Calculated properties

Formula  Symmetry  Theory  Lowest ω_opt(Γ) (< 0 if imaginary) [cm⁻¹]
Ni9InSn2  P4/mmm  PET-OMat-S (machine-learned potential)  84.64
Y2MnRu2  Immm  MACE-MPA-0 (machine-learned potential)  79.99
VWCr4  Pmma  PET-OMat-S (machine-learned potential)  101.2
BaC2  C2/m  PET-OMAD-S (machine-learned potential)  173.3
Nb2TiTa5  Imm2  MACE-MPA-0 (machine-learned potential)  48.93
TiFe6Ge4Si2  P6/mmm  PET-OMat-S (machine-learned potential)  109.5
FeCo6Ge  P-6m2  DFT-LDA  127.7
PbZn2O3  Immm  SevenNet-0 (machine-learned potential)  -138.1
GaAlBAs3  Cm  GGA-PBEsol  82.00
UCr2  Imma  r²SCAN  94.86
Pt2Mg3  P-3m1  PET-OMat-S (machine-learned potential)  84.70
SrLi2Ag  Cmcm  GGA-PBEsol  44.06